DFT results

compound  space group  functional  energy of formation [eV per atom]
SrAg2GeF8  P2/m  r2SCAN  -2.54